DFT results

cubic HgSnBi2 (Fm-3m), same cell size and shape as CdSnBi2
functional: HLE17
density of states N(E) averaged over approximately E_F ± 0.2 eV: 0.670 states/eV per atom
Fermi-surface average of v_F: 7.872 10⁵ m/s

monoclinic Sr3MoO6 (P21/c), at a pressure of 4 GPa
functional: HSE06
calculated band gap: 3.74 eV

delafossite YCuO2 (R-3m)
functional: PET-OMAD-S (machine-learned potential)
cell volume per atom: 15.0 Å³/atom

tetragonal Sr2AgBi (P4/mmm), P4/mmm ordering, 33% unlike pairs
functional: PET-OMat-S (machine-learned potential)
cell volume per atom: 33.3 Å³/atom

BaInGaO4 (Imma)
functional: HSE06
calculated direct gap E_g,dir: 3.260 eV

cubic carbon diselenide (CSe2) (Pa-3), at a pressure of 3 GPa
functional: mBJ
remark: doubtful
average electron effective mass: 1.83 m0

Ta4Co7Ag (R-3m)
functional: MACE-MPA-0 (machine-learned potential)
C44: 67.13 GPa
polycrystalline Poisson's ratio ν (Hill average): 0.343
longitudinal wave velocity of the polycrystalline aggregate: 4.925 km s⁻¹
polycrystalline transverse sound velocity: 2.409 km s⁻¹
Debye characteristic temperature from elastic data: 339.6 K

tetragonal HfTiAg10 (I4/mmm), ε_[001] = +1%, uniaxial
functional: AM05
density of states N(E) averaged over approximately E_F ± 0.4 eV: 0.574 states/eV per atom

rhombohedral C6H18Cr2N12 (R-3), ε_[1-100] = -0.8%, uniaxial
functional: PBEsol+DMFT
calculated band gap: 2.63 eV

orthorhombic carbon disulphide (CS2) (Cmce), at a pressure of 0.5 GPa
functional: DD-r²SCANH
calculated band gap: 5.28 eV

orthorhombic Nb2WMo5 (Imm2)
functional: r2SCAN
a: 3.185 Å
unit-cell parameter b: 4.500 Å
cell parameter along the c axis: 18.07 Å
D_calc: 10.89 g cm⁻³
mean nearest-neighbor separation: 2.733 Å

tetragonal AuCu2S2 (I4/mmm)
functional: r²SCAN+rVV10
density of states N(E) averaged over approximately E_F ± 0.2 eV: 0.193 states/eV per atom